Calculated properties

We ran HSE06 on Cu$_3$PtZn (C2/c) and found that its calculated band gap is 0.00 eV. We ran rVV10 on OCl$_2$ (I4$_1$/amd) and found that its calculated band gap is 1.30 eV. We ran LDA on IrCo$_2$PtSi$_4$ (Pmmm) (using the IrCo$_2$NiSi$_4$ cell parameters) and found that its calculated band gap is 0.00 eV. We ran PBE0 on BeCuGaSe$_3$ (Cc) (-0.5% biaxial strain parallel to (001)) and found that its calculated band gap is 2.84 eV. We ran r2SCAN+rVV10 on Ba$_4$PtAu (C2/m) and found that its calculated band gap is 0.00 eV. We ran WC on ZrTaNb6 (Amm2) and found that its calculated band gap is 0.00 eV. We ran HSE06 on Pd4Ag5 (Immm) (on the lattice of Pd4Cu5) and found that its calculated band gap is 0.00 eV. We ran LDA on NiAu$_2$ (I4/mmm) and found that its calculated band gap is 0.00 eV.